With r2SCAN meta-GGA, we obtain for monoclinic Ti₂SrO₅ (space group C2) a net moment of 0.00 μB/atom.

Calculations on rhombohedral AlTiB₂O₆ (space group R3̄) with r²SCAN+U, from the elastic constants yield a longitudinal sound speed of a polycrystal of 9.78 km/s, a shear sound speed of a polycrystal of 5.42 km/s and a Debye temperature from the elastic constants of 864 K.

Calculations on trigonal Cu₂Li₅Ge₂ (space group P3̄m1) (spin-orbit: if heavy) with phonons alone in r²SCAN, at 300 K yield a phonon-limited resistivity at 300 K in r2SCAN, with any correction for spin-orbit coupling of 10.64 μΩ cm and a mean free path of electrons at 300 K in r2SCAN, with any correction for spin-orbit coupling of 21.0 nm.

With r2SCAN meta-GGA, we obtain for rhombohedral Sr₆ScAlB₆O₁₈ (space group R3̄) a bulk modulus of 99 GPa.

Calculations on monoclinic VPb₂Tl₂O₅ (space group P2₁/m) with r²SCAN+U (remark: the magnetic order is undecided) yield a net moment of 0.10 μB/atom.

Calculations on orthorhombic MoON (space group Pmn2₁) with r2SCAN meta-GGA yield an energy of formation of -1.09 eV/atom.

Calculations on orthorhombic CuCl₂ (space group Pnnm) with r²SCAN+rVV10 yield a shear modulus of 14 GPa and a Young's modulus of 36 GPa.

With r²SCAN+rVV10, we obtain for triclinic Mo₂OsTe₄ (space group P1̄) a volume of 25.3 Å³/atom.

With r2SCAN meta-GGA, we obtain for rhombohedral Cu₄CaP₂ (space group R3̄m) a spin polarisation of the current, negative for the minority spin of 0.00 %, a lowest plasma frequency of any direction of 2.76 eV, a highest plasma frequency of any direction of 3.26 eV, a resistivity times mean free path of 29.2 10⁻¹⁶ Ω m², a resistivity times mean free path, along the best axis of 26.5 10⁻¹⁶ Ω m² and a resistivity times mean free path, along the worst axis of 36.7 10⁻¹⁶ Ω m².

With r²SCAN, for the best-conducting or the mean polarisation, we obtain for trigonal Sc₃PtCu₂O₆ (space group P3̄m1) a photon energy at which transitions between bands give an ε2 of 1 for the best-conducting or the mean polarisation of 0.44 eV.

With r2SCAN meta-GGA, we obtain for the (100) facet of orthorhombic Cu₈GeTeS₅ (space group Pmn2₁) (remark: perhaps lowered by a distortion) a surface energy of 0.23 J/m2.

With r²SCAN+rVV10, we obtain for NaSnCl3 (space group R3c) a bulk modulus of 12 GPa.

Calculations on triclinic Mo₄Bi₇YO₂₄ (space group P1) with HSE06 hybrid DFT yield a calculated least direct gap of 3.31 eV.

With r2SCAN meta-GGA, we obtain for Mn3As2 (space group Ibam) a volume of 20.8 Å³/atom.

With r²SCANh, we obtain for rhombohedral TiZrPb₂O₆ (space group R3m) a calculated least direct gap of 3.89 eV, a calculated band gap with spin-orbit coupling of 3.68 eV, a density of 8.04 g/cm³ and an energy above competing phases of 34 meV/atom.

Calculations on rhombohedral Al₄Au₃Pd (space group R3) with r2SCAN meta-GGA yield a density of 10.56 g/cm³, an energy above competing phases of 66 meV/atom, a cohesive energy of 4.07 eV/atom and a states at Fermi level of 0.21 per eV per atom.

With r2SCAN meta-GGA, we obtain for cubic Mo₆Ba₄O₁₉ (space group I23) a density of 5.57 g/cm³, an energy above competing phases of 107 meV/atom and a cohesive energy of 5.81 eV/atom.

With AMSET (on r²SCAN's bands), we obtain for monoclinic AlLiSi₂N₄ (space group Pc) (wavelength: 193, thickness: 2000, diameter: 80, bias: 5, gap: HSE06, bands: semilocal) a mobility of electrons in the photodiode of 510.9 cm²/(V s) and a mobility of holes in the photodiode of 50.6 cm²/(V s).

Calculations on Be5PdTe6 (space group P42/mmc) with r2SCAN meta-GGA yield a net moment of 0.00 μB/atom.

Calculations on SbTeBr (space group Pnma) with r²SCAN+D4 yield an energy of formation of -0.38 eV/atom.

Calculations on orthorhombic Re₅MoB₂ (space group Amm2) with r2SCAN meta-GGA yield a net moment of 0.00 μB/atom.

Calculations on orthorhombic CuBaGe₂O₆ (space group Pbca) (temperature: 300) with Boltzmann equation in PET-OMat, on a structure that the potential relaxed and DFT didn't yield a mean lattice thermal conductivity at 300 K by the Boltzmann equation in a learned potential of 1.27 W/(m K), a lattice thermal conductivity in its best direction at 300 K by the Boltzmann equation in a learned potential of 1.52 W/(m K), a lattice thermal conductivity in its worst direction at 300 K by the Boltzmann equation in a learned potential of 1.03 W/(m K), a ratio of the best direction's lattice thermal conductivity to the worst's at 300 K by the Boltzmann equation in a learned potential of 1.48, a mean lattice thermal conductivity with one isotope of each element at 300 K by the Boltzmann equation in a learned potential of 1.27 W/(m K) and a mean width of the phonons, as a share of their frequency, at 300 K by the Boltzmann equation in a learned potential of 3.64 %.

Calculations on tetragonal CdMg₃Po₄ (space group I4̄2m) with r²SCAN+rVV10 yield a lattice thermal conductivity in its best direction at 300 K by the Boltzmann equation in r2SCAN of 3.01 W/(m K).

With HSE06 hybrid DFT, we obtain for HgIn2SnP4 (space group I-4) a calculated band gap of 0.80 eV.